Calculated properties

crystal	case	method	mixing enthalpy ΔH_mix with respect to InSbSe3 and InSbTe3 in the same 2D structure [meV atom⁻¹]
In2Sb2Te5Se	2D form	PET-OMat-S (machine-learned potential)	1.746